Formula & Symmetry & Case & Method & Remark & Result \\
\hline
In$_{3}$AlN$_{4}$ & Cm & - & r²SCAN & - & B$_{0}$ 154 GPa \\
KCuO$_{2}$ & Cmcm & - & r²SCAN+U & - & crystallographic density D$_{x}$ 3.24 g/cc; decomposition energy ΔE$_{d}$ (compound minus competing phases) -39 meV/atom \\
LuPd3 & Pm-3m & - & r²SCAN, for the best-conducting or the mean polarisation & above a zero of ε1 at 1.21 eV that is too damped to count & lowest plasmon energy (best-conducting or mean polarization) 10.20 eV \\
BeAl$_{2}$SiN$_{4}$ & Pc & - & DD-RSH-CAM & - & theoretical energy by which the lowest direct gap exceeds the band gap with the DD-RSH-CAM functional 0.00 eV \\
MgS$_{2}$O$_{7}$ & P-1 & - & HSE06, of the electrons alone, at long wavelengths & - & optical birefringence 0.035; refractive index (RI) 1.469 \\
Zr$_{3}$Ni$_{3}$Sb$_{4}$ & I-43d & - & HSE06 & - & theoretical direct band gap 0.90 eV; crystallographic density D$_{x}$ 8.40 g/cc; decomposition energy ΔE$_{d}$ (compound minus competing phases) -12 meV/atom \\
Si2Te & Cmcm & - & Boltzmann equation in r²SCAN+rVV10 & - & off-diagonal fraction κ$_{OD}$/κ$_{L}$ at room temperature (BTE, r2SCAN) 0.00 %; average frequency-normalised phonon broadening at room temperature from r2SCAN including dispersion interactions 0.8 % \\
Cu$_{2}$SiSe$_{3}$ & Cc & - & strained cells' levels (r²SCAN, without spin-orbit coupling) & - & hole deformation potential Ξ$_{h}$ 2.1 eV \\
(010)-oriented Ca$_{3}$Al$_{2}$Sb$_{4}$ surface & Pnnm & - & r²SCAN & - & surface energy 0.64 J/m2 \\
weberite-type Ca$_{2}$Sb$_{2}$O$_{7}$ & - & - & r²SCAN+rVV10 & - & total magnetic moment per atom 0.00 μB per atom \\
antiperovskite K$_{3}$AuO & - & - & DD-r²SCANH with spin-orbit coupling & - & theoretical energy gap 2.13 eV \\
BiCrO$_{4}$F & P2$_{1}$/c & temperature: 300 & Boltzmann equation in r²SCAN+U & - & r2SCAN+U BTE lattice thermal conductivity κ$_{lat}$ at room temperature, averaged over x, y and z 0.95 W/mK; lattice thermal conductivity κ$_{l}$ along the lowest-conductivity direction, calculated with r²SCAN+U at room temperature 0.81 W/mK; ratio of the largest to the smallest principal lattice thermal conductivity at room temperature in r2SCAN with a Hubbard U correction 1.41; mean phonon Γ/ω (r2SCAN+U, 300 K) 6.7 %; proportion of κ$_{lat}$ due to intermode phonon tunnelling at room temperature (Boltzmann transport, r²SCAN+U) 44.00 % \\
Sc3AuO & Imma & (031) surface & r²SCAN+rVV10 & - & surface energy 1.83 J/m2 \\
Sc4Bi3Se & Cmmm & (201) surface & r²SCAN & - & surface energy 0.43 J/m2 \\
NiAs$_{2}$O$_{4}$ & P4$_{2}$/mbc & - & r²SCAN+U & without scattering by spins & κ$_{ph}$,a (300 K, r2SCAN+U BTE) 5.34 W/mK; lattice contribution to the thermal conductivity along b at room temperature (Peierls–Boltzmann equation, r2SCAN with a Hubbard U correction) 5.34 W/mK; r²SCAN+U Boltzmann transport lattice thermal conductivity κ$_{lat}$ along [001] at room temperature 9.35 W/mK; phonon thermal conductivity κ$_{ph}$ in the direction where it is highest, from the Boltzmann equation with r2SCAN+U at room temperature 9.35 W/mK; average κ$_{L}$ at room temperature without isotope scattering (r2SCAN+U, phonon BTE) 6.73 W/mK \\
Ag2InBS4 & I-4 & - & r²SCAN & - & r2SCAN phonon thermal conductivity in the a direction at room temperature from Boltzmann transport theory 0.72 W/mK; b-axis κ$_{l}$ at room temperature obtained by solving the BTE with the r²SCAN functional 0.72 W/mK; lattice thermal conductivity along [001] at room temperature obtained by solving the BTE with r2SCAN force constants 0.50 W/mK; cutoff MFP giving half of the total lattice thermal conductivity at room temperature by the BTE with the r2SCAN meta-GGA 4.2 nm; average lattice thermal conductivity κ$_{L}$ at room temperature without isotope scattering (Boltzmann transport equation, r2SCAN) 0.66 W/mK; r2SCAN BTE 4ph share of heat-carrying phonon scattering at room temperature 28.6 % \\